HSE06 gives the Si_Hf substitution in the TiN(001)/amorphous HfO₂/TiN(001) sandwich containing 5.2 extra O per nm² (3.1 Å from the electrode's outer plane at interface 1, in the amorphous HfO2, at a site bonded to 1 N + 7 O, 8.6×10¹³ per cm²) (remark: one site in one model; the defect moves or rebonds away from this site; a hybrid's energy for a metal is a doubtful reference; not checked against measurements) a formation energy E_f with E_F set by the electrode (Si and hcp Hf references) of 3.11 eV.
LAK gives interstitial H in a stack of amorphous HfO2 and amorphous SiO2 between TiN(001) electrodes with 1.7 more O per nm² (1.0 Å from the electrode's outer plane at interface 1 (with the amorphous HfO2), 8.6×10¹³ per cm²) (remark: one site in one model; not checked against measurements) a defect formation energy for electrons exchanged with the electrode Fermi level, with respect to H₂ molecules of 0.51 eV.
HSE06 predicts that Al on Mo's site in a stack of monoclinic HfO2(010) between Mo(110) electrodes (electrode surface layer at interface 1, local coordination 10×Mo + 1×O, areal concentration 9.4×10¹³ cm⁻²) (remark: one site in one model; a hybrid's energy for a metal is a doubtful reference; not checked against measurements) has a formation energy at the electrode's Fermi level (against fcc Al and bcc Mo) of -1.11 eV.
r²SCAN predicts that an O vacancy in a stack of orthorhombic Hf0.5Zr0.5O2 between TiN(111) electrodes with 5.6 more O per nm² (6.7 Å from the electrode's outer plane at interface 2, in the orthorhombic Hf0.5Zr0.5O2, at a site bonded to 2 Hf + 2 Zr, 6.3×10¹³ per cm²) (remark: one site in one model; not checked against measurements) has a defect formation energy for electrons exchanged with the electrode Fermi level, with respect to O₂ molecules of 6.51 eV, an O scavenging energy, site to electrode interstitial (negative if favorable) of 7.64 eV, an E_scav(O), this site → pre-existing V_N in the electrode (negative = exothermic) of 1.57 eV and a reaction energy for moving this site's oxygen atom to the nearer interface (negative = exothermic) of 2.68 eV.
PBEsol predicts that H interstitial in an Mo(110)/amorphous Al₂O₃/Mo(110) stack (1.3 Å from the outermost atomic plane of the electrode at interface 1, 8.9×10¹³ cm⁻²) (remark: one site in one model; not checked against measurements) has a defect formation energy for electrons exchanged with the electrode Fermi level, with respect to H₂ molecules of -0.71 eV.
LAK gives an O vacancy in a sandwich of amorphous HfO₂ between TaN(001) electrodes (3.7 angstrom from the electrode's outer atomic plane at interface no. 2, inside non-crystalline HfO₂, bonding partners 3 Hf, 8.0×10¹³ per square centimetre) (remark: one site in one model; not checked against measurements) a defect formation energy for electrons exchanged with the electrode Fermi level, with respect to O₂ molecules of 6.22 eV, an O scavenging energy, site to electrode interstitial (negative if favorable) of 5.11 eV, an E_scav(O), this site → pre-existing V_N in the electrode (negative = exothermic) of 4.83 eV and a reaction energy for moving this site's oxygen atom to the nearer interface (negative = exothermic) of 2.51 eV.
HSE06 predicts that Al on Si's site in a stack of amorphous SiO2 between TiN(001) electrodes with 1.7 more O per nm² (10.4 Å from the electrode's outer plane at interface 2, in the amorphous SiO2, at a site bonded to 4 O, 8.6×10¹³ per cm²) (remark: one site in one model; a lone defect's would differ; a hybrid's energy for a metal is a doubtful reference; not checked against measurements) has a formation energy at the electrode's Fermi level (against fcc Al and Si) of 0.25 eV.
PBEsol gives the O site occupied by Cl in a stack of amorphous SiO₂ between two W(110) contacts with an extra 1.8 O per nm² (2.2 Å from the terminating plane of the electrode at interface 1, local bonding 1 Si + 2 W, density per area 8.8×10¹³ cm⁻²) (remark: one site in one model; the defect moves or rebonds away from this site; not checked against measurements) an E_f at the electrode's E_F (Cl₂ and O₂ molecule references) of 1.28 eV.
PBEsol gives F_i in the W(110)/a-HfO₂/W(110) stack with 6.2 excess O per nm² (2.2 Å from the outermost atomic plane of the electrode at interface 1, 8.8×10¹³ cm⁻²) (remark: one site in one model; not checked against measurements) a defect formation energy for electrons exchanged with the electrode Fermi level, with respect to F₂ molecules of -3.92 eV.
HSE06 gives lanthanum on hafnium's site in a stack of monoclinic HfO₂(010) sandwiched between Pt(111) electrodes (site 2.3 Å from the electrode's outer plane (interface 1), 7 O neighbours, 9.4×10¹³ /cm²) (remark: one site in one model; includes another atom's leaving its site; run without spin; a hybrid's energy for a metal is a doubtful reference; not checked against measurements) a ΔE_f at the electrode Fermi energy (reference states: dhcp-La, hcp-Hf) of -0.18 eV.
r²SCAN gives the O site occupied by Cl in a stack of amorphous Al₂O₃ between two W(110) contacts with an extra 6.2 O per nm² (1.8 Å from the terminating plane of the electrode at interface 1, local bonding 1 Al + 3 W, density per area 8.8×10¹³ cm⁻²) (remark: one site in one model; the defect moves or rebonds away from this site; includes a wider rearrangement of the stack; not checked against measurements) an E_f at the electrode's E_F (Cl₂ and O₂ molecule references) of 3.56 eV.
HSE06 predicts that Al on W's site in a stack of orthorhombic Hf0.5Zr0.5O2 between W(001) electrodes with 6.0 more O per nm² (electrode surface layer at interface 1, local coordination 2×O + 6×W, areal concentration 7.5×10¹³ cm⁻²) (remark: one site in one model; far spins add noise; a hybrid's energy for a metal is a doubtful reference; not checked against measurements) has a formation energy at the electrode's Fermi level (against fcc Al and bcc W) of -1.37 eV.
PBEsol gives an O vacancy in a sandwich of amorphous HfO₂ between Ti₃AlC(001) electrodes (2.1 Å from the terminating plane of the electrode at interface 2, local bonding 2 Hf + 1 Ti, density per area 7.2×10¹³ cm⁻²) (remark: one site in one model; not checked against measurements) a defect formation energy for electrons exchanged with the electrode Fermi level, with respect to O₂ molecules of 5.61 eV, an O scavenging energy, site to electrode interstitial (negative if favorable) of 1.27 eV, an E_scav(O), this site → pre-existing V_C in the electrode (negative = exothermic) of -0.34 eV and a reaction energy for moving this site's oxygen atom to the nearer interface (negative = exothermic) of 0.45 eV.
LAK predicts that an N vacancy in a stack of monoclinic ZrO2(010) between TiN(001) electrodes with 5.5 more O per nm² (4.3 Å inside the electrode from interface 1, at a site bonded to 6 Ti, 9.2×10¹³ per cm²) (remark: one site in one model; not checked against measurements) has a defect formation energy for electrons exchanged with the electrode Fermi level, with respect to N₂ molecules of 3.06 eV.
r²SCAN predicts that interstitial H in a stack of amorphous SiO2 between Ru(0001) electrodes with 1.1 more O per nm² (6.2 Å from the electrode's outer plane at interface 1, in the amorphous SiO2, 10.5×10¹³ per cm²) (remark: one site in one model; the defect moves or rebonds away from this site; only one void was searched; not checked against measurements) has a defect formation energy for electrons exchanged with the electrode Fermi level, with respect to H₂ molecules of 0.93 eV.